{"compound": "o-ZrRuP", "system": "+1% [001] uniaxial strain, lateral dimensions fixed", "method": "r2SCAN", "mean distance to the nearest neighbour [Å]": 2.522, "shortest distance from P to its first shell of neighbours [Å]": 2.405, "longest distance from P to its first shell of neighbours [Å]": 2.770}